Task: estimate the r²SCAN+rVV10 result for one Ar atom in a-SiC:H with 42 at.% H (modeled as Si40C44H60) (most stable site in a single supercell, center 2.14 Å from the nearest unperturbed host atom, shortest guest–host distance d(Ar–H) = 2.22 Å, static) (remark: the glass is a bond-switching model).
Answer: highest harmonic frequency of the guest (host atoms fixed) 180 cm^-1, 2nd highest harmonic frequency of the guest (host atoms fixed) 140 cm^-1 and harmonic wavenumber ν̃ of the 3rd highest guest mode in a rigid glass matrix 100 cm^-1

Q: What does r²SCAN+rVV10 give for one Ar atom in porous OSG (SiCOH) network of composition Si27C18O45H54 with three Si atoms for every two methyl groups (transition state at a single cell's bottleneck: centre to nearest atom of the empty glass 3.16 Å, shortest guest–glass separation Ar···H 3.19 Å) (remark: the glass is a bond-switching model; the top is approximate, as no saddle converged)?
A: The highest harmonic frequency of the guest (host atoms fixed) is 30 cm^-1 and the 2nd highest harmonic frequency of the guest (host atoms fixed) is 20 cm^-1.

Q: What does r²SCAN+rVV10 give for one NH3 molecule in hydrogenated amorphous silicon carbonitride (a-SiCN:H, 21 at.% H, Si46N32C26H28 cell) (transition state at the bottleneck of one cell, ring of 8 Si, 3 C and 5 N atoms, centered 1.33 Å from the nearest atom of the unperturbed glass, shortest contact H–H 1.70 Å) (remark: the glass is a bond-switching model; bonds of the glass change; for the intact gas, which may also react with the glass; counted from a lower form of the glass; a lower path may be missing)?
A: The highest harmonic frequency of the guest (host atoms fixed) is 3630 cm^-1, the 2nd highest harmonic frequency of the guest (host atoms fixed) is 3500 cm^-1, the harmonic wavenumber ν̃ of the 3rd highest guest mode in a rigid glass matrix is 3400 cm^-1, the 4th highest harmonic eigenfrequency of the guest with the glass immobilised is 1640 cm^-1, the 5th highest harmonic eigenfrequency of the guest with the glass immobilised is 1620 cm^-1 and the 6th highest harmonic eigenfrequency of the guest with the glass immobilised is 1140 cm^-1.

Q: What does r²SCAN+rVV10 give for one triplet O2 molecule in borophosphosilicate glass with three B and two P to 14 Si (modelled as Si28B6P4O75) (at one cell's lowest site, centred 2.84 Å from the nearest atom of the undisturbed glass, closest contact O to O 2.87 Å, at rest) (remark: the glass is a bond-switching model; the search can miss sites where the gas takes an electron or reacts)?
A: The highest harmonic frequency of the guest (host atoms fixed) is 1640 cm^-1, the 2nd highest harmonic frequency of the guest (host atoms fixed) is 150 cm^-1, the harmonic wavenumber ν̃ of the 3rd highest guest mode in a rigid glass matrix is 100 cm^-1, the 4th highest harmonic eigenfrequency of the guest with the glass immobilised is 90 cm^-1, the 5th highest harmonic eigenfrequency of the guest with the glass immobilised is 60 cm^-1 and the 6th highest harmonic eigenfrequency of the guest with the glass immobilised is 50 cm^-1.